First-principles data

monoclinic KNiRuO4 [P21/m]
functional: r2SCAN+U
calculated density: 4.47 g cm⁻³
N(E_F): 0.06 per eV per atom